Simulation summary

We ran DFT-PBEsol on orthorhombic CoNiSi4 (Pmmn) and found that its DOS near E_F (about ±0.4 eV) is 0.200 states/eV per atom.
We ran r2SCAN+D3(BJ)-ATM on a Zn-for-Sn substitution (Zn_Sn) in trigonal Ca3PtGa3Sn2 (P31m) (substituted fraction x = 1/6) and found that its DOS near E_F (about ±0.4 eV) is 0.367 states/eV per atom.
When a Cr-for-Ru substitution (Cr_Ru) in orthorhombic RuAl6 (Cmcm) (substituted fraction x = 1/4) is calculated with DFT-PBEsol, the DOS near E_F (about ±0.4 eV) is 0.285 states/eV per atom.
We ran DFT (r2SCAN) on a (001) thin film of MoRu6 (around 12 Å thick, {210} surface in the parent cubic setting, substitutional Fe on the outermost Ru sites) and found that its magnetic moment is 0.34 μB/atom.
We ran r2SCAN+rVV10 on a neutral Se vacancy (V_Se) (site 4 of 6) in monoclinic PdZrMoSe6 (Cm) (periodic cell with 27 atoms) and found that its max. displacement of host atoms is 0.374 Å.
We ran DFT (r2SCAN) on N substituting for C in Mn3SnC (Pm-3m) (1 in 7) (remark: doubtful) and found that its ΔE_sub is -0.95 eV.
We ran SOGGA on a neutral Mn antisite on the Ti site (Mn_Ti) in cubic TiMoMn4 (F-43m) (24-atom host supercell, chemical potentials taken from the elemental phases) and found that its defect formation enthalpy ΔH_f is 0.84 eV.
We ran DFT-PBEsol on monoclinic InSc2AlO6 (Cm) and found that its heat of formation is -2.90 eV/atom.